First-principles data

| formula | symmetry | case | functional | ΔM_tot per vacancy [μB] |
|---|---|---|---|---|
| CuAlTeSe | I2₁2₁2₁, No. 24 | neutral Te vacancy | r2SCAN+rVV10 | 0.00 |
| orthorhombic perovskite SrNbO₃ | - | neutral O vacancy | r2SCAN | 0.00 |